Calculated properties

[transition-state theory on rev-vdW-DF2//r2SCAN+rVV10] amorphous HfO2 surface with an OH density of 6.7 nm⁻², reaction O-[C3H9Si]* + MoO2Cl2 → O-MoOCl2(O[C3H9Si])* at a full inhibitor layer of (dimethylamino)trimethylsilane (bound by SiMe3(NMe2) + H* → SiC3H9* + C2H7N; 2.5 per nm²), less one molecule per cell,, 1.19 nm² supercell, gas pressure 10 Pa (remark: not checked against measurements; one patch of a glass that a learned potential made; with estimated vibrations): log10 of the forward rate constant from the adsorbed state (s⁻¹) at 400 °C = -1.8
[transition-state theory on optB88-vdW//r2SCAN+rVV10] α-cristobalite SiO2(101) slab terminated with OCH3 at 4.9 groups/nm², reaction SiMe3(NMe2) → SiMe3* + NMe2* (opening one of the surface's Si-O bonds; SiMe3(NMe2) = (dimethylamino)trimethylsilane), 1.63 nm² supercell, gas pressure 10 Pa (remark: r2SCAN+rVV10 missed its lab check on sticking probabilities; a lower path may exist; a lower, reacted state exists; with estimated vibrations): log10 of the forward rate constant from the adsorbed state (s⁻¹) at 250 °C = -22.4
[transition-state theory on HSE06-D3(BJ)//r2SCAN+rVV10] amorphous Al2O3 surface with an OH density of 7.2 nm⁻², reaction O-H* + AlMe2(OiPr) → O-AlMe2* + iPrOH (AlMe2(OiPr) = isopropoxodimethylaluminium) at a full inhibitor layer of aniline (bound by aniline + OH* → C6H6N* + H2O; 4.5 per nm²), less one molecule per cell,, 1.11 nm² supercell, gas pressure 10 Pa (remark: not checked against measurements; an unconfirmed saddle; one patch of a glass that a learned potential made; the slab has a lower form; with estimated vibrations): log10 of the forward rate constant from the adsorbed state (s⁻¹) at 250 °C = 4.6
[transition-state theory on optB88-vdW//r2SCAN+rVV10] bare Cu(111), reaction [C5H4N]* + HfCp(NMe2)3 → NMe2* + [C5H4N]Hf(C5H5)(NMe2)2* (HfCp(NMe2)3 = (cyclopentadienyl)tris(dimethylamido)hafnium) at a full inhibitor layer of pyridine (bound by pyridine → C5H4N* + ½ H2; 4.7 per nm²), less one molecule per cell,, 1.48 nm² cell, gas at 10 Pa (remark: not checked against measurements; a surface atom is drawn up, over an unknown barrier; from a constrained structure, not a true saddle; with estimated vibrations): log10 of the forward rate constant from the adsorbed state (s⁻¹) at 250 °C = -15.8
[transition-state theory on HSE06-D3(BJ)//r2SCAN+rVV10] a-Si3N4 surface bearing 4.3 NH2 groups and 4.3 NH groups per nm², reaction [C7H5O2]* + MoCl5 → Cl* + [C7H5O2]MoCl4 at a full inhibitor layer of benzoic acid (bound by PhCOOH + NH2* → C7H5O2* + NH3; 4.3 per nm²), 1.16 nm² supercell, gas pressure 10 Pa (remark: not checked against measurements; from a constrained structure, not a true saddle; its edge-sharing tetrahedra may be unusually reactive; its electronic state is in doubt; one patch of a glass that a learned potential made; the slab has a lower form; with estimated vibrations): log10 of the forward rate constant from the adsorbed state (s⁻¹) at 400 °C = -20.6
[transition-state theory on rev-vdW-DF2//r2SCAN+rVV10] clean Ru(0001), reaction [CH3O3S]* + HfCp(NMe2)3 → NMe2* + [CH3O3S]Hf(C5H5)(NMe2)2* (HfCp(NMe2)3 = (cyclopentadienyl)tris(dimethylamido)hafnium) at a full inhibitor layer of methanesulfonic acid (bound by MeSO3H → CH3SO3* + ½ H2; 5.7 per nm²), less one molecule per cell,, 1.57 nm² supercell, gas pressure 10 Pa (remark: not checked against measurements; from a constrained structure, not a true saddle; with estimated vibrations): log10 of the forward rate constant from the adsorbed state (s⁻¹) at 250 °C = -20.6
[transition-state theory on ωB97M-V//r2SCAN+rVV10] amorphous TiO2 surface with an OH density of 4.1 nm⁻², reaction [C5H6N]* + Ru(tmm)(CO)3 → [C5H6N]Ru(tmm)(CO)2* + CO (Ru(tmm)(CO)3 = tricarbonyl(trimethylenemethane)ruthenium) at a full inhibitor layer of pyridine (bound by pyridine + H* → C5H6N*; 1.4 per nm²), 1.46 nm² supercell, gas pressure 10 Pa (remark: not checked against measurements; from a constrained structure, not a true saddle; one patch of a glass that a learned potential made; the reference layer relaxed to a lower form; with estimated vibrations): log10 of the forward rate constant from the adsorbed state (s⁻¹) at 250 °C = -9.1